First-principles data

RPBE//rev-vdW-DF2 predicts that CH3CH2CH2CH2 adsorbed on Ir(100) (remark: the same calculation in rev-vdW-DF2 missed its lab check) has an E_form using CH4 gas and H2 gas as references of 3.10 eV. HSE06 gives a V_Si defect in the near-interface region of SiO2-on-Si0.75Ge0.25(110) with Si0.75Ge0.25 pseudomorphically strained to Si (0.8 Å into the Si0.75Ge0.25 from interface 2, at a site bonded to 1 O + 3 Si, Fermi level at the VBM of Si0.75Ge0.25, against Si) (remark: one site in one model; not converged with the cell's size; not checked against measurements) a formation energy (q = -2) of 4.69 eV. optB88-vdW//rev-vdW-DF2 predicts that Zr(CH3NCH2)(N(CH3)2)3 adsorbed on Al-terminated D023-ZrAl3(110) (remark: the same calculation in rev-vdW-DF2 missed its lab check) has an energy of formation from Zr(s), CH4(g), NH3(g) and H2(g) of 2.87 eV. optB88-vdW//rev-vdW-DF2 predicts that AlI4* on Al/Cu-terminated θ-CuAl2(101) (remark: the same calculation in rev-vdW-DF2 missed its lab check) has an energy of formation from Al(s), HI(g) and H2(g) of -5.85 eV. HSE06 gives an O vacancy near the interface of HfO2 on Ge(001) (0.4 Å into the amorphous HfO2 from interface 1, the upper (001) face of Ge against HfO2, at a site bonded to 2 Ge + 1 Hf, Fermi level at the VBM of Ge, against O2 molecules) (remark: one site in one model; a nearby site is lower; a lower state of another sort isn't counted; includes a wider rearrangement of the stack; a lower structure may be missing; a broken-symmetry spin state; not checked against measurements) a formation energy (q = +2) of 3.38 eV. optB88-vdW//rev-vdW-DF2 gives tmm adsorbed on Al-terminated Ni2Al3(10-11) (tmm: trimethylenemethane) (remark: the same calculation in rev-vdW-DF2 missed its lab check) an E_form using CH4 gas and H2 gas as references of 1.93 eV. rev-vdW-DF2 predicts that atomic Ni adsorbed on Ni-terminated δ-Ni2Si(100) (axes b < a < c) precovered with 15.3 Si per nm² (1.05 nm² cell) (remark: this method missed its lab check on clean surfaces) has a formation energy against Ni(s) of -0.46 eV and a ΔΔE_ads vs. clean surface (positive = weaker binding) of -0.52 eV. r2SCAN+rVV10//rev-vdW-DF2 gives cyclo[CCHCHCHCHCH] adsorbed on Al/Ru-terminated RuAl(110) (remark: the same calculation in rev-vdW-DF2 missed its lab check; the slab's lower magnetic state isn't used) an E_form using CH4 gas and H2 gas as references of 6.21 eV.